Computed values

## intermetallic TiFe₂Co₂Au (#44)
r²SCAN+rVV10 results
remark: doubtful
formation energy: -0.19 eV per atom

## In₃PAs₂ (#119)
PBEsol results
formation energy: -0.19 eV per atom

## Ag₂Al₂SSe₃ (#5)
r2SCAN results
formation energy: -0.79 eV per atom

## intermetallic MgNi₂Al (#194)
LAK results
formation energy: -0.23 eV per atom

## calcium gallium silicide CaGa₂Si₂ (#164)
r²SCAN+rVV10 results
formation energy: -0.27 eV per atom

## LaTlS2 (R-3m)
PET-MAD-S 1.6 (machine-learned potential) results
formation energy: -1.78 eV per atom

## Ba2Sr2Ca4Si3Ge (I4mm)
r²SCAN+SOC results
formation energy: -0.56 eV per atom

## SrLaAgSn (F-43m)
r²SCAN-L results
formation energy: -0.57 eV per atom

## RbScGeBr₆ (#149)
PBEsol results
formation energy: -1.52 eV per atom

## intermetallic AuInSn (#216)
SCAN+rVV10 results
formation energy: -0.28 eV per atom

## barium oxide BaO₂ (#71)
r2SCAN results
formation energy: -2.01 eV per atom
measured: BaO2 (I4/mmm): formation enthalpy = -629.7 kJ/mol (298 K)

## epsilon-Bi₂O₃
MACE-MPA-0 (machine-learned potential) results
remark: doubtful: it relaxed to a cell whose proportions differ from the given one's by over 8%
formation energy: -1.38 eV per atom
measured: Bi2O3 (monoclinic, P21/c): formation enthalpy = -574 kJ/mol, or -1.19 eV/atom (298 K)

## chromium indium boride Cr₂InB (#194)
PBEsol results
formation energy: 0.06 eV per atom

## Cu5Al (F-43m)
WC results
formation energy: 0.01 eV per atom

## magnesium cadmium zinc telluride Mg₂CdZnTe₄ (#115)
TM results
formation energy: -0.57 eV per atom

## ordered Ta₀.₅Nb₀.₅ (#227)
MS0 results
formation energy: 0.00 eV per atom

## RbTlCuAuI₄ (#5)
PBEsol results
formation energy: -0.67 eV per atom

## calcium strontium hafnium oxide Ca₂SrHf₂O₇ (#139)
PBEsol results
formation energy: -3.26 eV per atom

## Zn2GeSiSb3P (P1)
optB88-vdW results
remark: doubtful: it includes the strain energy of another functional's geometry
formation energy: -0.03 eV per atom

## Ca2PtNiGe2 (P-4m2)
r2SCAN results
formation energy: -0.67 eV per atom

## monoclinic BaCO3 (P21/m)
PBEsol results
formation energy: -2.35 eV per atom
measured: BaCO3 (Pnma): formation enthalpy = -1216 kJ/mol, or -2.521 eV/atom (298 K)

## potassium gold iodide K₃AuI₂ (#139)
r²SCAN+D3(BJ) results
formation energy: -1.32 eV per atom

## lead tin selenide Pb₄SnSe₅ (#12)
r2SCAN results
formation energy: -0.63 eV per atom

## Li₂ZnBr₃Cl (#8)
SG4 results
formation energy: -1.32 eV per atom